With HSE06+rVV10 on r2SCAN+rVV10 geometries, we obtain for one iron atom on an unsupported GaSe monolayer with one selenium vacancy on the upper side (remark: not checked against measurements; a trap on the path costs more to leave; from below, a trap on the path costs more to leave; leaving the opening costs more) a penetration barrier from above, relative to the landing site of 1.30 eV and an E_a for penetration of the sheet from below, from the landing site of 0.00 eV. Calculations on one Sn atom on free-standing graphene with a single C vacancy whose 3 rim atoms are replaced by N with rev-vdW-DF2 on r2SCAN+rVV10 geometries (remark: not checked against measurements) yield an activation energy for penetration of the sheet from the site where it lands of 5.54 eV. With rev-vdW-DF2 on r2SCAN+rVV10 geometries, we obtain for V adatom on a free-standing 1T-HfSe₂ monolayer with a nearest-neighbour Se divacancy across the layer, one vacancy in the top and one in the bottom face (remark: not checked against measurements; the top is a crossing of two electronic states; the empty opening is metastable; assumes that the spin changes freely) an activation energy for penetration of the sheet from the site where it lands of 0.68 eV and an energy barrier for passing through the monolayer from its lowest-energy site of 0.83 eV. With RPBE on r2SCAN+rVV10 geometries, we obtain for a single Pb atom on freestanding graphene containing a 21.8° tilt grain boundary composed of 5-7 rings (remark: not checked against measurements; assumes that the spin changes freely) an activation energy for penetration of the sheet from the site where it lands of 9.14 eV.